Simulation summary

Crystal  Space group  Functional  Average nearest-neighbor distance around Hf (CN = 16) [Å]
HfTiV2Mo8  Pmm2  r²SCAN  3.108